DFT-LDA predicts that neutral F at an interstitial site (F$_{i}$) in ordered Si$_{1.5}$Ge$_{0.5}$C [P$\bar{4}$m2, #115] (48-site supercell, all Δμ = 0 relative to the elemental phases) (remark: doubtful: it includes the strain energy of another functional's geometry) has a defect formation energy of -2.3 eV. r²SCAN+D3(BJ) gives a neutral As vacancy defect (Vac$_{As}$) in As2 Te5 [C2/m, #12] (35-atom supercell, As-rich conditions) a defect formation energy of 1.0 eV. GGA-PBEsol predicts that neutral N at an interstitial site (N$_{i}$) in Mo2 Ta1 W1 [Imm2, #44] (36-site supercell, all Δμ = 0 relative to the elemental phases) has a defect formation energy of -0.1 eV. PET-OMAD-S (machine-learned potential) gives a neutral Ge antisite on the Si site (Ge$_{Si}$) (next to 2 Ge and 2 Si) in ordered Sn$_{0.125}$Ge$_{0.125}$Si$_{0.75}$ [Amm2, #38] (64-site supercell, all Δμ = 0 relative to the elemental phases) a defect formation energy of -0.1 eV. LAK predicts that a neutral Si vacancy defect (Vac$_{Si}$) in Li2 O3 Si1 [Cmc2$_1$, #36] (36-site supercell, all Δμ = 0 relative to the elemental phases) (remark: doubtful: it includes the strain energy of another functional's geometry) has a defect formation energy of 12.1 eV. r²SCAN gives a neutral As vacancy (site 4 of 6) in NbMo3As6 [Cm] (30-atom cell, from the pure elements) a defect formation energy of 3.0 eV. HSE predicts that a neutral Co antisite on the B site (Co$_{B}$) in B2 Co8 Ni1 Si4 [I$\bar{4}$2m, #121] (30-site supercell, all Δμ = 0 relative to the elemental phases) (remark: doubtful: it includes the strain energy of another functional's geometry) has a defect formation energy of -4.0 eV. PET-MAD-S 1.6 (machine-learned potential) gives a neutral Pd vacancy in Hf2MoPd [Fm-3m] (32-atom cell, from the pure elements) a defect formation energy of 3.0 eV. GGA-PBEsol predicts that a neutral Al vacancy defect (Vac$_{Al}$) (next to 6 Al, 2 Mo, 2 Nb and 2 Ti) in Al5 Mo1 Nb1 Ti1 [P4/mmm, #123] (32-site supercell, all Δμ = 0 relative to the elemental phases) has a defect formation energy of 2.0 eV. WC predicts that a neutral Se interstitial in RbNaSe [P4/nmm] (24-atom cell, from the pure elements) (remark: doubtful: it includes the strain energy of another functional's geometry) has a defect formation energy of 0.7 eV. DFT-LDA predicts that a neutral Ge vacancy (site 4 of 7) in SnGe7SeTe7 [P1] (32-atom cell, from the pure elements) (remark: doubtful: it includes the strain energy of another functional's geometry) has a defect formation energy of 0.5 eV. r²SCAN gives a neutral Ni antisite on the Pd site (Ni$_{Pd}$) in In1 Ni2 Pd1 Sb1 [P3m1, #156] (30-site supercell, all Δμ = 0 relative to the elemental phases) a defect formation energy of 0.7 eV. HSE predicts that a neutral Ag vacancy defect (Vac$_{Ag}$) in Ag1 Sc2 Zr2 [I4/mmm, #139] (25-site supercell, all Δμ = 0 relative to the elemental phases) (remark: doubtful: it includes the strain energy of another functional's geometry) has a defect formation energy of 1.3 eV. vdW-DF-cx gives a neutral P interstitial in TaNb5AsP5 [P1] (48-atom cell, from the pure elements) (remark: doubtful: it includes the strain energy of another functional's geometry) a defect formation energy of 2.8 eV. PET-OMat-S (machine-learned potential) predicts that a neutral Br self-interstitial (Br$_{i}$) in Br2 I4 Pt1 Rb2 [I4/mmm, #139] (36-site supercell, all Δμ = 0 relative to the elemental phases) has a defect formation energy of 0.3 eV. r²SCAN gives a neutral Rb vacancy defect (Vac$_{Rb}$) in ordered Cs$_{0.5}$Rb$_{0.5}$S [Imm2, #44] (32-site supercell, all Δμ = 0 relative to the elemental phases) a defect formation energy of 2.8 eV.